{"formula": "Ta2NbMo3C3", "sg": "P3m1", "xc": "HSE06", "remark": "doubtful: it includes the strain energy of another functional's geometry", "formation energy [eV per atom]": -0.45}
{"formula": "CaLaAg2", "sg": "Fm-3m", "xc": "r2SCAN", "formation energy [eV per atom]": -0.31}
{"formula": "SrZrF6", "sg": "Fm-3m", "xc": "PBEsol", "formation energy [eV per atom]": -3.85}
{"formula": "GaZn5", "sg": "P-6m2", "xc": "LDA", "remark": "doubtful: it includes the strain energy of another functional's geometry", "formation energy [eV per atom]": 0.06}
{"formula": "PdNi5", "sg": "P-6m2", "xc": "revTPSS", "remark": "doubtful: it includes the strain energy of another functional's geometry", "formation energy [eV per atom]": 0.11}
{"formula": "AlGa3P3As", "sg": "Pm", "xc": "r2SCAN", "formation energy [eV per atom]": -0.54}
{"formula": "SrCdO2", "sg": "R-3m", "xc": "SevenNet-l3i5 (machine-learned potential)", "formation energy [eV per atom]": -1.88}
{"formula": "TiRu2AgAl2", "sg": "Cmmm", "xc": "LAK", "remark": "doubtful: it includes the strain energy of another functional's geometry", "formation energy [eV per atom]": -0.46}